[the study of a defect (r2SCAN+rVV10, against HSE06's band edges, with one trapped carrier's self-interaction removed)] Zn2BeS3 [Cc, #9], P dopant on a S site: mid-gap defect formation energy in the most favourable chemical-potential limit = 0.39 eV